We ran r2SCAN on tetragonal Ba1 Co1 Ni1 P2 (100) (I-4m2, No. 119) (3.8 Å thick film) and found that its workfunction is 4.45 eV. When orthorhombic In4 Pd1 Sr1 (Cmcm, No. 63) is calculated with PBEsol, the density of states within about 0.4 eV of the Fermi energy is 0.384 states/eV per atom, the polycrystalline shear modulus in the Voigt-Reuss-Hill approximation is 27.15 GPa, the Young's modulus (Voigt–Reuss–Hill average) is 70.49 GPa, the VRH Poisson's ratio is 0.298, the longitudinal sound speed in the polycrystalline material is 3.537 km s⁻¹ and the polycrystalline transverse sound velocity is 1.897 km s⁻¹. We ran HSE06 on the (100) surface of HfZrNb2Si2 (I4mm) (3.8 Å film) and found that its density of states within about 0.2 eV of the Fermi energy is 1.051 states/eV per atom. We ran PET-OMat-S (machine-learned potential) on tetragonal Sn1 Ta1 Ti2 (P4/mmm, No. 123) and found that its E_f is -0.26 eV atom⁻¹. We ran HSEsol on cubic Am1 P1 (110) (Fm-3m, No. 225) (6.0 Å thick film) and found that its total magnetic moment per atom is 3.02 μB/atom. We ran r2SCAN on tetragonal Ag2 Cs1 F6 K1 (I422, No. 97) (remark: doubtful: the cell and its end members may not have kept one structure) and found that its mixing energy relative to CsAgF3 and KAgF3 in the I4/mcm structure is 5.161 meV atom⁻¹. When the (100) surface of Li2BaGeO4 (I-42m) (13.4 Å film) is calculated with HSE06, the E_vac − E_VBM is 6.85 eV. When tetragonal Cu1 O1 S1 Sc1 (100) (P4/nmm, No. 129) (7.2 Å thick film) is calculated with HSE06 (remark: doubtful: the cells may differ in a second way, such as a distortion that only some of them made, so their differences needn't come from the stated change), the calculated E_gap is 2.58 eV.